Calculated properties

In0.25Ga0.75As0.25Sb0.75/AlAs0.5Sb0.5 on InAs(001) / HSE06 + SOC / electron barrier from the first layer into the second: 0.458 eV / hole barrier from the first layer into the second: 0.548 eV / computed first layer's gap: 0.347 eV / computed second layer's gap: 1.35 eV
Fm-3m NaBr(100) on Amm2 BaTiO3(100) / r²SCAN+rVV10 / work of separation: 1.05 J/m² / shortest distance across: 2.66 Å / interface dipole: 0.583 eV
B1 LiF(100)/tetragonal BiOBr(001) heterointerface, fit 2 / r²SCAN+rVV10 with HSE06 band edges / valence offset (film less substrate): -1.84 eV / conduction offset (film less substrate): 7.22 eV
orthorhombic SrSnO3(001)/rhombohedral BiFeO3(11-20) heterointerface / r²SCAN+rVV10 with HSE06 band edges / valence offset (film less substrate): -1.01 eV / conduction offset (film less substrate): -0.817 eV
YGa3 [P63/mmc] / r2SCAN / magnetic moment: 0.00 μB/atom
two-layer Nb2PdS6 slab / r²SCAN+rVV10 / normal stiffness: 65.4 GPa/nm / shear stiffness: 25.8 GPa/nm / gap between the layers' outermost nuclei: 2.25 Å
α-Li2O(111)/cubic SrF2(111) junction / r²SCAN+rVV10 / work of separation: 0.330 J/m² / shortest distance across: 1.99 Å / interface dipole: -0.120 eV
hexagonal Cr2AlC(0001)/hexagonal HfB2(0001) junction / r²SCAN+rVV10 / work of separation: 6.07 J/m² / shortest distance across: 2.04 Å / contact potential: -1.45 eV